First-principles data

crystal & space group & system & theory & result \\
\hline
BaZnO2 & P3121 & - & r²SCAN & theoretical energy gap 2.85 eV \\
hexagonal La2O3 & P-3m1 & partner: Al(001) & r²SCAN with HSE06's edges & electron SBH on Al(001) (r2SCAN, HSE06-corrected band edges) 1.45 eV; Schottky barrier height for holes φ$_{Bp}$ against aluminum (001), calculated with r2SCAN and HSE06 band-edge positions 3.84 eV \\